First-principles data

BEEF-vdW on rescaled rev-vdW-DF2 geometries predicts that the Ga_Rh substitutional defect 3.3 Å beneath the Si-terminated MnP-type RhSi(011) surface (axes b < a < c) (remark: the same calculation in rev-vdW-DF2 missed its lab check on pure metals; a whole plane shifted sideways, so it may depend on the slab's size) has a substitution energy (Ga taken from gaseous GaH3 minus 3/2 H2, Rh returned to solid Rh) of 0.78 eV. r2SCAN+rVV10 on rescaled rev-vdW-DF2 geometries predicts that substitutional Mn at a lattice site 4.0 Å below the stepped Mo(321) surface (remark: the same calculation in rev-vdW-DF2 missed its lab check on pure metals; its moment differs between functionals, so its structure may too) has a substitution energy (Mn taken from a free Mn atom, Mo returned to solid Mo) of -3.02 eV.